Computed values

When AgCdGaTe3 [Cm, #8] is calculated with r²SCAN+rVV10, the net magnetic moment is 0.0 μB/atom. When MnFe2Sn3 [Cmmm, #65] is calculated with DFT-r2SCAN, the net magnetic moment is 1.3 μB/atom.